Simulation summary

α-cristobalite SiO2(101) surface with a single-silanol density of 4.9 nm⁻², reaction O-SiH2(NHtBu)* + OH → O-SiH2(OH)* + NHtBu (ligand's substitution by a radical; following O-H* + SiH2(NHtBu)2 → O-SiH2(NHtBu)* + tBuNH2; the grafted Si is bonded to one O of the surface), cell cross-section 1.63 nm² parallel to the surface by HSE06-D3(BJ)//r²SCAN+rVV10 (remark: not checked against measurements) => reaction energy (from the separated reactants to the separated products) -0.61 eV, reaction energy (from the separated reactants to the separated products, at the best site found) -1.02 eV, reaction energy (from the separated reactants to the adsorbed products, before desorption) -1.52 eV, desorption energy of the gaseous product 0.91 eV
the reaction AlH(CH3)2I* → AlH(CH3)I* + CH3* on Al/Cu-terminated θ-CuAl2(101) by RPBE//rev-vdW-DF2 (remark: this method puts whole depositions too far uphill; a bond is so stretched that an adsorbate may be little more than its pieces) => reaction energy (each species adsorbed separately) 0.02 eV
the reaction AlH2F* → AlH2* + F* on Al/Ru-terminated RuAl(110) by RPBE//rev-vdW-DF2 (remark: this method puts whole depositions too far uphill) => reaction energy (each species adsorbed separately) 1.71 eV
the reaction CH3NC(CH3)NCH* → CH3CNCH* + CH3N* on Co/Si-terminated CoSi2(110) by optB88-vdW//rev-vdW-DF2 (remark: not checked against measurements) => reaction energy (each species adsorbed separately) -0.20 eV
reaction Cu(acac)* → Cu(CH3C(O)CHC(CH2)O)* + H* on Al/Cu-terminated η2-CuAl(001) (axes b < c < a), acac: acetylacetonate by rev-vdW-DF2 (remark: this method puts whole depositions too far uphill) => reaction energy (each species adsorbed separately) -0.24 eV
reaction TaHCp2* → TaCp2* + H* on N-terminated ε-TaN(10-11) by r²SCAN+rVV10//rev-vdW-DF2 (remark: this method puts whole depositions too far uphill; an adsorbate's ring lies on the surface, and has nearly left its metal) => reaction energy (each species adsorbed separately) -0.52 eV
the reaction Zr(C2H5)Br3* → ZrBr3* + C2H5* on Al-terminated D023-ZrAl3(110) by r²SCAN+rVV10//rev-vdW-DF2 (remark: this method puts whole depositions too far uphill) => reaction energy (each species adsorbed separately) 0.50 eV
Si(100)-(2×1) surface with every surface dimer terminated by one F per atom, etch step F(g) → F (on the site's own Sn), with the surface's Si-Si parted, and Si-F formed, and Sn-F parted (the first reaction of F• near the Sn-Si back bond of (*Si)SnF3; once the site has reacted with 2 F2; Sn in place of the reacting Si atom), simulation cell with a 1.18 nm² cross-section parallel to the surface by RPBE//r²SCAN+rVV10 (remark: not checked against measurements) => reaction energy (from the separated reactants to the product) -3.28 eV
the reaction HCl* → Cl* + H* on Ni-terminated δ-Ni2Si(100) (axes b < a < c) precovered with 3.8 SiCl per nm², 1.05 nm² cell by rev-vdW-DF2 (remark: not checked against measurements) => reaction energy (each species adsorbed separately) -0.71 eV
elementary step CoCl2* → CoCl* + Cl* on CoAl(110) (Al/Co termination, CH3CH(CH2)CH3 precoverage 3.3 nm⁻²), 0.91 nm² of surface per periodic cell by r²SCAN+rVV10//rev-vdW-DF2 (remark: this method puts whole depositions too far uphill; the energy of spin polarization is rev-vdW-DF2's; the slab's lower magnetic state isn't used; may be off by tenths of an eV, from the treatment of spin) => reaction energy (each species adsorbed separately) -1.04 eV
SiF3* → SiF2* + F* on the Mo/Si-terminated (110) surface of tetragonal MoSi2 by rev-vdW-DF2 (remark: not checked against measurements) => reaction energy (each species adsorbed separately) 0.62 eV
the reaction CO* → C* + O* on Si-terminated Mo3Si(110) precovered with 3.0 CO per nm², 1.35 nm² cell by optB88-vdW//rev-vdW-DF2 (remark: not checked against measurements) => reaction energy (each species adsorbed separately) 0.55 eV